Computed values

| compound | case | method | remark | result |
|---|---|---|---|---|
| threefold-coordinated Ge atom bonded to two Ge and one O, close to the Al$_2$O$_3$/Ge(001) interface | 0.2 Å into the Ge from interface 2, the lower (001) face of Ge against Al2O3 | r²SCAN | one site in one model; the same calculation in HSE06 failed its lab check on Si and SiC | +1/-1 CTL with respect to the VBM of Ge 0.00 eV |
| GeO$_2$/Ge(001) interface with a nearby oxygen vacancy | 3.5 Å into the amorphous GeO2 from interface 2, at a site bonded to 2 Ge | TASK | one site in one model; one charge is only metastable; the same calculation in HSE06 missed its lab check | +2/+1 CTL with respect to the VBM of Ge -0.98 eV; +2/0 CTL with respect to the VBM of Ge -1.26 eV; +1/0 CTL with respect to the VBM of Ge -1.55 eV; 0/-1 CTL with respect to the VBM of Ge 0.76 eV; -1/-2 CTL with respect to the VBM of Ge 1.30 eV |